First-principles data

Formula	System	Functional	Remark	Vacancy-mechanism activation energy referenced to Ni self-diffusion, ΔEm − Eb with Eb positive for attraction [eV]
substitutional Mo on the Ni site in amorphous Ni55W45	averaged over the different sites	RPBE on r2SCAN geometries	the same calculation in r2SCAN missed its lab check; a learned potential made the glass; only 1 site gave a value; sites were chosen for an easy hop of the host's atom	-0.22
substitutional Ru on the Ni site in amorphous Ni60Nb40	averaged over the different sites	PBEsol on r2SCAN geometries	the same calculation in r2SCAN missed its lab check; a learned potential made the glass; only 2 sites gave a value; sites were chosen for an easy hop of the host's atom	-0.12
substitutional Rh on the Ni site in amorphous Ni50Ta50	averaged over the different sites	PBEsol on r2SCAN geometries	the same calculation in r2SCAN missed its lab check; a learned potential made the glass; only 2 sites gave a value; sites were chosen for an easy hop of the host's atom	-0.21
substitutional Rh on the Ni site in amorphous Ni60Nb40	averaged over the different sites	RPBE on r2SCAN geometries	the same calculation in r2SCAN missed its lab check; a learned potential made the glass; only 2 sites gave a value; sites were chosen for an easy hop of the host's atom	-0.13
substitutional Ir on the Ni site in amorphous Ni50Ta50	averaged over the different sites	DFT (r2SCAN)	this method missed its lab check; a learned potential made the glass; only 2 sites gave a value; sites were chosen for an easy hop of the host's atom	-0.03
substitutional Rh on the Ni site in amorphous Ni55W45	averaged over the different sites	DFT (r2SCAN)	this method missed its lab check; a learned potential made the glass; some hops end in hardly any well; sites were chosen for an easy hop of the host's atom	-0.12
Sb on Ni's site in amorphous Zr61Ni39	mean over sites	DFT (r2SCAN)	this method missed its lab check; a learned potential made the glass; some hops differ from the host atom's; some hops end in hardly any well; only 2 sites gave a value; sites were chosen for an easy hop of the host's atom	-0.17